At the rVV10 level, SiTe [Cmc2₁] (-3% biaxial strain in the (010) plane) shows a ΔE vs. the undeformed cell of 14.98 meV atom⁻¹ and a direction-averaged in-plane stress σ_ip (positive for tension) of -2.801 GPa.
At the PET-OMAD-S (machine-learned potential) level, HgCs₂GeSe₄ [I4̄2m] (-3.6% uniaxial strain along [110], other dimensions held) shows a ΔE vs. the undeformed cell of 3.696 meV atom⁻¹ and a uniaxial stress σ (positive in tension) of -1.077 GPa.
At the r2SCAN meta-GGA level, SnTiO₄ [I4̄m2] (+4.5% biaxial strain in the (001) plane, other dimensions held) shows a ΔE vs. the undeformed cell of 58.55 meV atom⁻¹ and a direction-averaged in-plane stress σ_ip (positive for tension) of 14.84 GPa.
According to rev-vdW-DF2, PtS [P42/mmc] (-1% uniaxial strain along [100]) has a ΔE vs. the undeformed cell of 0.873 meV atom⁻¹ and a uniaxial stress σ (positive in tension) of -1.470 GPa.
At the PET-OMat-S (machine-learned potential) level, Mn₂B₂Si [Cmmm] (-1.6% biaxial strain in the (001) plane) (remark: doubtful: it relaxed to a cell whose proportions differ from the given one's by over 8%) shows a ΔE vs. the undeformed cell of 4.263 meV atom⁻¹ and a direction-averaged in-plane stress σ_ip (positive for tension) of -3.203 GPa.
At the GFN1-xTB (tight binding) level, zinc blende SiGe (+1% biaxial strain in the (111) plane) shows a ΔE vs. the undeformed cell of 2.196 meV atom⁻¹ and a direction-averaged in-plane stress σ_ip (positive for tension) of 1.512 GPa.
At the DFT (PBEsol) level, cubic Sr₂Si [Fm3̄m] (-1.6% biaxial strain in the (001) plane) shows a ΔE vs. the undeformed cell of 5.010 meV atom⁻¹ and a direction-averaged in-plane stress σ_ip (positive for tension) of -1.253 GPa.
According to PBEsol+D3, CdZnHgMgTe₄ [Cm] (-2% biaxial strain in the (010) plane) has a ΔE vs. the undeformed cell of 3.959 meV atom⁻¹ and a direction-averaged in-plane stress σ_ip (positive for tension) of -0.943 GPa.
At the DFT (PBEsol) level, ZnAg₂SiO₄ [Pc] (+3% biaxial strain in the (001) plane) shows a ΔE vs. the undeformed cell of 7.431 meV atom⁻¹ and a direction-averaged in-plane stress σ_ip (positive for tension) of 3.065 GPa.
At the GFN1-xTB (tight binding) level, h-BN [P63/mmc] (+3.6% uniaxial strain along [1-100]) shows a ΔE vs. the undeformed cell of 27.41 meV atom⁻¹ and a uniaxial stress σ (positive in tension) of 25.83 GPa.
According to SOGGA, CdSiN₂ [I4̄2d] (-2.4% biaxial strain in the (001) plane) has a ΔE vs. the undeformed cell of 9.426 meV atom⁻¹ and a direction-averaged in-plane stress σ_ip (positive for tension) of -5.471 GPa.
At the DFT-LDA level, galena (PbS) [Fm-3m] (+0.5% uniaxial strain along [110]) shows a ΔE vs. the undeformed cell of 0.108 meV atom⁻¹ and a uniaxial stress σ (positive in tension) of 0.309 GPa.
According to PET-OMat-S+D3(BJ) (machine-learned potential), SnTiS₄ [P3m1] (-1% biaxial strain in the (0001) plane) has a ΔE vs. the undeformed cell of 2.115 meV atom⁻¹ and a direction-averaged in-plane stress σ_ip (positive for tension) of -1.661 GPa.
At the r²SCAN+D4 level, SrCu2O2 [I41/amd] (+1.6% uniaxial strain along [110], other dimensions held) shows a ΔE vs. the undeformed cell of 1.120 meV atom⁻¹ and a uniaxial stress σ (positive in tension) of 1.531 GPa.
At the DFT (PBEsol) level, SnBaK₂I₆ [R3] (+0.8% uniaxial strain along [11-20]) shows a ΔE vs. the undeformed cell of 0.084 meV atom⁻¹ and a uniaxial stress σ (positive in tension) of 0.073 GPa.
According to SevenNet-0 (machine-learned potential), TaSi [Pnma] (-1% uniaxial strain along [001]) has a ΔE vs. the undeformed cell of 0.859 meV atom⁻¹ and a uniaxial stress σ (positive in tension) of -1.831 GPa.
At the r2SCAN meta-GGA level, Zn₂HgMg₂Se₅ [R3m] (+3% uniaxial strain along [11-20], other dimensions held) shows a ΔE vs. the undeformed cell of 5.851 meV atom⁻¹ and a uniaxial stress σ (positive in tension) of 2.405 GPa.
According to r2SCAN meta-GGA, Hg₂ZnCdSTe₃ [Amm2] (-2.4% biaxial strain in the (001) plane, other dimensions held) has a ΔE vs. the undeformed cell of 11.80 meV atom⁻¹ and a direction-averaged in-plane stress σ_ip (positive for tension) of -2.674 GPa.
At the MACE-MPA-0 (machine-learned potential) level, Cu₂Ca₂AsSb [P6̄m2] (-1.2% biaxial strain in the (10-10) plane) shows a ΔE vs. the undeformed cell of 2.120 meV atom⁻¹ and a direction-averaged in-plane stress σ_ip (positive for tension) of -1.308 GPa.
At the GFN1-xTB (tight binding) level, Sn7Ge4Si [P3m1] (+1.6% biaxial strain in the (0001) plane) shows a ΔE vs. the undeformed cell of 3.743 meV atom⁻¹ and a direction-averaged in-plane stress σ_ip (positive for tension) of 1.293 GPa.
According to PET-OMat-S (machine-learned potential), InZr₂N MAX phase (+0.75% biaxial strain in the (0001) plane) has a ΔE vs. the undeformed cell of 1.493 meV atom⁻¹ and a direction-averaged in-plane stress σ_ip (positive for tension) of 1.769 GPa.
At the r2SCAN meta-GGA level, Zn₂CdBeS₄ [R3m] (+3% biaxial strain in the (0001) plane, other dimensions held) shows a ΔE vs. the undeformed cell of 17.16 meV atom⁻¹ and a direction-averaged in-plane stress σ_ip (positive for tension) of 4.387 GPa.
At the PET-OMAD-S (machine-learned potential) level, ReB2-type RuB₂ [P6₃/mmc] (+1% uniaxial strain along [0001]) shows a ΔE vs. the undeformed cell of 1.594 meV atom⁻¹ and a uniaxial stress σ (positive in tension) of 6.055 GPa.
At the DFT (PBEsol) level, Al₂CuAgO₄ [P6̄m2] (-2.4% biaxial strain in the (0001) plane) shows a ΔE vs. the undeformed cell of 15.00 meV atom⁻¹ and a direction-averaged in-plane stress σ_ip (positive for tension) of -9.700 GPa.